{"formula": "aqueous oxidation of the Si-C bond in Si(OH)F₂-CH₂SiH₃, a cluster model of SiC or SiCO, by the HO₂⁻ anion", "case": "3 further explicit waters, etchant at 1 mol/L, multistep oxidation", "xc": "LC-ωPBE-D3(BJ)/SMD//B3LYP-D4", "remark": "this method missed its lab check; the change with temperature is unreliable; B3LYP-D4 and ωB97M-V disagree, so the saddle may be misplaced", "log10 k (Eyring, per bond, k in s⁻¹, 80 °C, 1 M etchant)": -9.0}
{"formula": "Si-N bond breaking by aqueous NH₄⁺/HF₂⁻ etchant in the Si nitride model cluster Si(NHSiH₃)₂(NH₂)-NH₂", "case": "3 further explicit waters, etchant at 1 mol/L, its parts already together, associative path", "xc": "LC-ωPBE-D3(BJ)/SMD//B3LYP-D4", "remark": "this method missed its lab check; the change with temperature is unreliable; ωB97M-V's Si-N barriers are far below those from measured etch rates", "base-10 logarithm of the per-bond Eyring rate in s⁻¹ at 80 °C and a pre-associated etchant concentration of 1 mol L⁻¹": 8.0}
{"formula": "the aqueous cleavage of the Zr-N bond of ZrF3-NH2 (a cluster model of the oxidised surface of a nitride of Zr) by water", "case": "3 further explicit waters, in pure water, hydrolysis", "xc": "r2SCAN-D4/SMD//B3LYP-D4", "remark": "this method missed its lab check; the change with temperature is unreliable; the metal has fewer neighbors than in many solids, so may react far more easily than its film; the metal may hold too few waters; ωB97M-V's barriers on metals are below measured ones", "log10 of the pseudo-first-order Eyring rate constant per bond in s⁻¹ at 80 °C in pure water": 5.8, "log10 of the pseudo-first-order Eyring rate constant per bond in s⁻¹ at 160 °C in pure water": 7.0}
{"formula": "Si–Si bond scission by OH⁻ in water for the silicon model cluster Si(SiH₃)(OH)₂–SiH₃", "case": "2 further explicit waters, etchant at 1 mol/L, associative path", "xc": "DLPNO-CCSD(T)/CBS//B3LYP-D4 plus ωB97M-V/SMD solvation", "remark": "this method missed its lab check; the change with temperature is unreliable", "log10 k (Eyring, per bond, k in s⁻¹, 80 °C, 1 M etchant)": 4.9}